{"compound": "a-(ZnO)0.535(GeO2)0.278(In2O3)0.07(SnO2)0.118", "method": "r²SCAN+rVV10", "remark": "a learned potential made the glass; this method failed its lab check; its conductivities tend to be low", "Allen-Feldman thermal conductivity (100 K) [W/(m K)]": 0.446, "Allen-Feldman thermal conductivity (150 K) [W/(m K)]": 0.572, "Allen-Feldman thermal conductivity (200 K) [W/(m K)]": 0.653, "Allen-Feldman thermal conductivity (250 K) [W/(m K)]": 0.707, "Allen-Feldman thermal conductivity (400 K) [W/(m K)]": 0.791, "Allen-Feldman thermal conductivity (500 K) [W/(m K)]": 0.816}
{"compound": "a-(In2O3)0.472(ZnO)0.425(Ga2O3)0.102", "method": "r²SCAN+rVV10", "remark": "a learned potential made the glass; this method failed its lab check; its conductivities tend to be low", "Allen-Feldman thermal conductivity (100 K) [W/(m K)]": 0.447, "Allen-Feldman thermal conductivity (150 K) [W/(m K)]": 0.580, "Allen-Feldman thermal conductivity (200 K) [W/(m K)]": 0.670, "Allen-Feldman thermal conductivity (250 K) [W/(m K)]": 0.731, "Allen-Feldman thermal conductivity (400 K) [W/(m K)]": 0.823, "Allen-Feldman thermal conductivity (500 K) [W/(m K)]": 0.849}